With HSE12s, we obtain for CdYZnZr (I4/mmm, No. 139) (remark: without LO-TO splitting) a highest-frequency Γ mode without LO–TO splitting of 188 cm^-1.